Computed values

1. orthorhombic RuTe2, temperature: 900, bands: hse06, carriers: electrons, doping: 19: AMSET without the carriers' screening of phonons (r²SCAN's bands fitted to HSE06's, with spin-orbit coupling) AMSET-calculated electron mobility μe at 900 K 17 cm² V⁻¹ s⁻¹, μe (AMSET, 900 K, second-best axis) 18 cm² V⁻¹ s⁻¹, Fröhlich scattering fraction for electrons in the impurity-free crystal at 900 K 82 %, 1/τ_POP (electrons, pure crystal, 900 K) 90.1 per ps, μe (n = 10¹⁹ cm⁻³, 900 K, AMSET) 16 cm² V⁻¹ s⁻¹, electrical conductivity at an electron concentration of 10¹⁹ cm⁻³ and 900 K (AMSET) 25 S/cm
2. Sr2SbI (space group R-3m, #166), temperature: 900, bands: hse06, carriers: electrons, doping: 19: AMSET without the carriers' screening of phonons (r²SCAN's bands fitted to HSE06's, with spin-orbit coupling) AMSET-calculated electron mobility μe at 900 K 10 cm² V⁻¹ s⁻¹, μe (AMSET, 900 K, second-best axis) 10 cm² V⁻¹ s⁻¹, Fröhlich scattering fraction for electrons in the impurity-free crystal at 900 K 97 %, 1/τ_POP (electrons, pure crystal, 900 K) 397.8 per ps, μe (n = 10¹⁹ cm⁻³, 900 K, AMSET) 10 cm² V⁻¹ s⁻¹, electrical conductivity at an electron concentration of 10¹⁹ cm⁻³ and 900 K (AMSET) 16 S/cm
3. Ba3GaN3 (space group P63/m), temperature: 900, bands: hse06, carriers: electrons, doping: 19: AMSET without the carriers' screening of phonons (r²SCAN's bands fitted to HSE06's, with spin-orbit coupling) AMSET-calculated electron mobility μe at 900 K 16 cm² V⁻¹ s⁻¹, μe (AMSET, 900 K, second-best axis) 20 cm² V⁻¹ s⁻¹, Fröhlich scattering fraction for electrons in the impurity-free crystal at 900 K 99 %, 1/τ_POP (electrons, pure crystal, 900 K) 311.1 per ps, μe (n = 10¹⁹ cm⁻³, 900 K, AMSET) 15 cm² V⁻¹ s⁻¹, electrical conductivity at an electron concentration of 10¹⁹ cm⁻³ and 900 K (AMSET) 24 S/cm
4. Cd5Se4S (space group P3m1, #156): AMSET without the carriers' screening of phonons (r²SCAN's bands fitted to HSE06's, with spin-orbit coupling) AMSET-calculated electron mobility μe at 900 K 75 cm² V⁻¹ s⁻¹, maximum n-type power factor at 900 K (AMSET) 3.4 μW/(cm K²), thermoelectric power from AMSET for 10¹⁹ electrons/cm³ at 900 K -186 uV/K, maximum n-type thermoelectric figure of merit at 900 K for an assumed κL 0.25, μe (AMSET, 900 K, second-best axis) 79 cm² V⁻¹ s⁻¹, 1/τ_POP (electrons, pure crystal, 900 K) 133.8 per ps
5. CsBaBiUO7 (space group Imma, #74), temperature: 900, bands: hse06, carriers: electrons, doping: 19: AMSET without the carriers' screening of phonons (r²SCAN's bands fitted to HSE06's, with spin-orbit coupling) AMSET-calculated electron mobility μe at 900 K 1 cm² V⁻¹ s⁻¹, μe (AMSET, 900 K, second-best axis) 0.0 cm² V⁻¹ s⁻¹, Fröhlich scattering fraction for electrons in the impurity-free crystal at 900 K 95 %, 1/τ_POP (electrons, pure crystal, 900 K) 1261.9 per ps, μe (n = 10¹⁹ cm⁻³, 900 K, AMSET) 1 cm² V⁻¹ s⁻¹, electrical conductivity at an electron concentration of 10¹⁹ cm⁻³ and 900 K (AMSET) 1 S/cm
6. K2PbUO6 (space group Fm-3m, #225), temperature: 900, bands: hse06, carriers: electrons, doping: 19: AMSET without the carriers' screening of phonons (r²SCAN's bands fitted to HSE06's, with spin-orbit coupling) AMSET-calculated electron mobility μe at 900 K 0.0 cm² V⁻¹ s⁻¹, μe (AMSET, 900 K, second-best axis) 0.0 cm² V⁻¹ s⁻¹, Fröhlich scattering fraction for electrons in the impurity-free crystal at 900 K 97 %, 1/τ_POP (electrons, pure crystal, 900 K) 1445.3 per ps, μe (n = 10¹⁹ cm⁻³, 900 K, AMSET) 0.0 cm² V⁻¹ s⁻¹, electrical conductivity at an electron concentration of 10¹⁹ cm⁻³ and 900 K (AMSET) 1 S/cm
7. delafossite CuInO2 (space group R-3m): AMSET without the carriers' screening of phonons (r²SCAN's bands fitted to HSE06's, with spin-orbit coupling) AMSET-calculated electron mobility μe at 900 K 16 cm² V⁻¹ s⁻¹, maximum n-type power factor at 900 K (AMSET) 5.2 μW/(cm K²), thermoelectric power from AMSET for 10¹⁹ electrons/cm³ at 900 K -333 uV/K, maximum n-type thermoelectric figure of merit at 900 K for an assumed κL 0.34, μe (AMSET, 900 K, second-best axis) 17 cm² V⁻¹ s⁻¹, 1/τ_POP (electrons, pure crystal, 900 K) 219.0 per ps
8. Ra3GaN3 (space group Pnma, #62), temperature: 900, bands: hse06, carriers: electrons, doping: 19: AMSET without the carriers' screening of phonons (r²SCAN's bands fitted to HSE06's, without spin-orbit coupling) AMSET-calculated electron mobility μe at 900 K 25 cm² V⁻¹ s⁻¹, μe (AMSET, 900 K, second-best axis) 28 cm² V⁻¹ s⁻¹, Fröhlich scattering fraction for electrons in the impurity-free crystal at 900 K 97 %, 1/τ_POP (electrons, pure crystal, 900 K) 274.0 per ps, μe (n = 10¹⁹ cm⁻³, 900 K, AMSET) 23 cm² V⁻¹ s⁻¹, electrical conductivity at an electron concentration of 10¹⁹ cm⁻³ and 900 K (AMSET) 37 S/cm